Crystal & Space group & Theory & Remark & Alloy formation enthalpy from the Fm3̄m parent compounds SrF₂ and SrH₂ [meV per atom] \\
\hline
Sr₂H₃F & #224 & HSE06 hybrid DFT & doubtful: it includes the strain energy of another functional's geometry & -0.092 \\